| formula | space group | method | remark | result | lab value |
|---|---|---|---|---|---|
| BaInF5 | Immm | HSE06 | - | computed least direct gap 7.58 eV; computed band gap with spin-orbit coupling 7.18 eV | - |
| rhombohedral Rb$_{5}$Pa$_{3}$Te$_{8}$ | R$\bar{3}$m | r²SCAN+rVV10 | - | computed least direct gap 0.27 eV; computed band gap with spin-orbit coupling 0.23 eV | - |
| rhombohedral K$_{2}$ZrTe$_{3}$O$_{12}$ | R$\bar{3}$m | HSE06 | - | computed least direct gap 4.04 eV; computed band gap with spin-orbit coupling 3.57 eV; computed least direct gap with spin-orbit coupling 4.04 eV | - |
| rhombohedral RbLiTl$_{2}$Cl$_{8}$ | R32 | HSE06 | - | computed least direct gap 3.50 eV; computed band gap with spin-orbit coupling 3.43 eV; computed least direct gap with spin-orbit coupling 3.49 eV | - |
| rhombohedral Sc$_{7}$Cl$_{12}$ | R3 | HSE06 | - | computed least direct gap 1.39 eV | - |
| NdCuMgSe3 | P21/m | HSE06 | 4f levels left out | computed least direct gap 1.48 eV | - |
| rhombohedral Fr$_{2}$Rb$_{2}$CdSb$_{2}$ | R$\bar{3}$m | HSE06 | - | computed least direct gap 1.22 eV; computed band gap with spin-orbit coupling 1.00 eV; computed least direct gap with spin-orbit coupling 1.00 eV | - |
| triclinic C$_{12}$H$_{14}$CuF$_{3}$O$_{2}$ | P$\bar{1}$ | HSE06 | - | computed least direct gap 3.47 eV; computed band gap with spin-orbit coupling 3.44 eV | - |
| orthorhombic MgAlF$_{5}$·2H$_{2}$O | Imma | HSE06 | - | computed least direct gap 8.35 eV; computed band gap with spin-orbit coupling 8.23 eV | - |
| tetragonal Ba$_{2}$TmO$_{3}$Cl | P4/nmm | r2SCAN | 4f levels left out | computed least direct gap 3.94 eV | - |
| PbGa2I6 | R3 | HSE06 | - | computed least direct gap 2.88 eV; computed band gap with spin-orbit coupling 2.35 eV; computed least direct gap with spin-orbit coupling 2.44 eV | - |
| monoclinic K$_{2}$BaPbF$_{8}$ | P2/m | HSE06 | - | computed least direct gap 4.04 eV; computed band gap with spin-orbit coupling 4.04 eV; computed least direct gap with spin-orbit coupling 4.04 eV | - |
| triclinic KAuF$_{5}$ | P$\bar{1}$ | HSE06 | - | computed least direct gap 3.44 eV; computed band gap with spin-orbit coupling 3.15 eV; computed least direct gap with spin-orbit coupling 3.18 eV | - |
| hexagonal K$_{3}$SmGa$_{3}$B$_{12}$S$_{12}$I | P6$_{3}$22 | HSE06 | 4f levels left out | computed least direct gap 3.45 eV; computed band gap with spin-orbit coupling 3.44 eV; computed least direct gap with spin-orbit coupling 3.44 eV | optical gap = 2.35 eV (diffuse reflectance) |
| K8(H6TeO6)(P8O24)·2H2O | P-1 | HSE06 | - | computed least direct gap 6.04 eV; computed band gap with spin-orbit coupling 6.02 eV; computed least direct gap with spin-orbit coupling 6.05 eV | - |
| tetragonal Cs$_{4}$Hg$_{3}$Cl$_{10}$ | I4/mmm | r²SCAN+rVV10 | - | computed least direct gap 1.75 eV; computed band gap with spin-orbit coupling 0.35 eV | - |
| monoclinic ordered Mg$_{0.5}$Hg$_{0.5}$S | Cm | HSE06 | - | computed least direct gap 2.04 eV; computed band gap with spin-orbit coupling 2.03 eV; computed least direct gap with spin-orbit coupling 2.03 eV | - |
| CsRe3O6F10 | P-1 | r2SCAN | - | computed least direct gap 3.73 eV; computed band gap with spin-orbit coupling 3.62 eV | - |
| rhombohedral CaPdF$_{6}$ | R$\bar{3}$ | GW (G₀W₀@r²SCAN) | - | computed least direct gap 6.24 eV; quasiparticle weight at valence top 0.76; quasiparticle weight at conduction bottom 0.78; computed band gap with spin-orbit coupling 6.19 eV; computed least direct gap with spin-orbit coupling 6.22 eV | - |
| NaZr2(AsO4)3 | R-3c | HSE06 | - | computed least direct gap 5.98 eV; computed band gap with spin-orbit coupling 5.98 eV | - |
| monoclinic C$_{10}$H$_{11}$F$_{3}$O$_{2}$S | P2$_{1}$ | HSE06 | - | computed least direct gap 4.67 eV; computed band gap with spin-orbit coupling 4.67 eV | - |
| monoclinic PbY$_{2}$Si$_{2}$S$_{8}$ | Cc | r2SCAN | - | computed least direct gap 2.84 eV; computed band gap with spin-orbit coupling 2.35 eV | - |
| monoclinic Cs$_{3}$Cr$_{2}$SnCl$_{9}$ | C2 | r²SCAN+U+rVV10 | - | computed least direct gap 0.72 eV; computed band gap with spin-orbit coupling 0.72 eV | - |
| monoclinic Cs$_{2}$KUS$_{4}$ | P2/m | r²SCAN+rVV10 | - | computed least direct gap 1.14 eV; computed band gap with spin-orbit coupling 0.82 eV | - |
| hexagonal YMg$_{3}$P$_{3}$ | P6$_{3}$/mmc | HSE06 | - | computed least direct gap 2.28 eV; computed band gap with spin-orbit coupling 1.44 eV | - |
| triclinic Ag$_{2}$CuRhCl$_{6}$ | P1 | HSE06 | - | computed least direct gap 2.45 eV; computed band gap with spin-orbit coupling 2.21 eV | - |
| monoclinic LaMnPoO$_{6}$ | C2/c | HSE06 | - | computed least direct gap 2.03 eV; computed band gap with spin-orbit coupling 2.07 eV | - |
| tetragonal K$_{4}$AgBr$_{5}$ | I4 | HSE06 | - | computed least direct gap 4.32 eV; computed band gap with spin-orbit coupling 4.17 eV | - |
| Ba2DyWO6 | C2/m | HSE06 | 4f levels left out | computed least direct gap 0.94 eV | - |
| CsYCoS3 | Cmcm | HSE06 | - | computed least direct gap 2.57 eV | - |
| rhombohedral Na$_{3}$Li$_{3}$V$_{2}$F$_{12}$ | R$\bar{3}$c | HSE06 | - | computed least direct gap 3.65 eV | - |
| monoclinic CsZnPS$_{4}$ | P2$_{1}$/m | HSE06 | - | computed least direct gap 3.53 eV; computed band gap with spin-orbit coupling 3.40 eV | - |